Calculated properties

Compound  Symmetry  Case  Functional  Remark  E$_{form}$ [eV]
Sr$_8$AuP$_5$  I$\bar{4}$  point defect V$_{\mathrm{Sr}}^{×}$ (site 2 of 2), 28 atoms per supercell, pure elements as reference  GGA-PBEsol  -  3.27
WMn$_2$Si  P4/mmm  point defect V$_{\mathrm{W}}^{×}$, 32 atoms per supercell, pure elements as reference  MACE-MPA-0 (machine-learned potential)  -  1.35
Zn$_3$GaO$_4$  I$\bar{4}$2m  point defect Ga$_{\mathrm{Zn}}^{×}$ (site 1 of 2), 32 atoms per supercell, pure elements as reference  SOGGA  doubtful: it includes the strain energy of another functional's geometry  0.83
Mo$_2$V$_2$Se$_7$Te  Cm  point defect H$_{\mathrm{i}}^{×}$, 24 atoms per supercell, pure elements as reference  rVV10  -  -0.08